DFT results

We ran PBE on neutral v_V in C15 TaV₂ (24-atom cell) (remark: doubtful) and found that its density of states within about 0.4 eV of the Fermi level is 1.091 states/eV per atom.
We ran r2SCAN+rVV10 on Nb2WMoS8 (space group Pmm2) (remark: doubtful) and found that its density of states within about 0.4 eV of the Fermi level is 0.416 states/eV per atom.
When RuVCN (space group #156) is calculated with r²SCAN, the density of states within about 0.4 eV of the Fermi level is 0.528 states/eV per atom.
We ran LDA on C_N in cubic antiperovskite Ca₃AuN (25% C) and found that its density of states within about 0.4 eV of the Fermi level is 0.554 states/eV per atom.
When Al2Cd (space group I4/mmm) is calculated with PBE+D4, the density of states within about 0.4 eV of the Fermi level is 0.413 states/eV per atom.
We ran r²SCAN on TaNbC₂ (space group #12) and found that its density of states within about 0.4 eV of the Fermi level is 0.312 states/eV per atom.
When CoIrPdNi₅Si₈ (space group #6) is calculated with PBEsol, the density of states within about 0.4 eV of the Fermi level is 0.284 states/eV per atom and the energy of mixing from CoPd2Ni5Si8 and CoIr2Ni5Si8 in the Pm structure is -2.717 meV/atom.
When neutral Cu_Al (next to 6 Cu and 2 Ru) in RuCuAl₂ (space group #38) (24-atom cell) is calculated with PBEsol, the density of states within about 0.4 eV of the Fermi level is 0.357 states/eV per atom.
We ran r²SCAN on As substituting for C (site 1 of 2) in CSi3 (space group P3m1) (1 in 8) and found that its density of states within about 0.4 eV of the Fermi level is 0.139 states/eV per atom.
We ran PBE on a vanadium-on-Ta substitution (site 1 of 3) in TaSiC₂ (space group #156) (16.7% V) and found that its density of states within about 0.4 eV of the Fermi level is 0.327 states/eV per atom.
We ran rev-vdW-DF2 on TaWC₂ (space group #25) and found that its density of states within about 0.4 eV of the Fermi level is 0.582 states/eV per atom.
When TaNbCN (space group #156) is calculated with MS2, the density of states within about 0.4 eV of the Fermi level is 0.494 states/eV per atom.
When neutral Ge_C (site 2 of 2) in Si₂CGe (space group #156) (32-atom cell) is calculated with PBE, the density of states within about 0.4 eV of the Fermi level is 0.154 states/eV per atom.
We ran PBE on rutile CrO₂ and found that its density of states within about 0.4 eV of the Fermi level is 0.321 states/eV per atom, its spin polarisation near the Fermi level is 99.08 % and its largest spin moment on one atom is 2.108 μB.
We ran PBEsol on neutral Oᵢ in rutile RuO₂ (24-atom cell) and found that its density of states within about 0.4 eV of the Fermi level is 0.626 states/eV per atom.
We ran PBEsol on Cl_S (4-fold site) in In₂V₂O₃S₃ (space group #5) (16.7% Cl) and found that its density of states within about 0.4 eV of the Fermi level is 0.442 states/eV per atom, its spin polarisation near the Fermi level is 67.90 %, its net spin moment of the cell is 8.238 μB and its largest spin moment on one atom is 1.895 μB.